First-principles data

We ran PBEsol on the Nb<sub>Zn</sub> defect in B2 CuZn (1 in 16) and found that its substitution energy is 1.59 eV.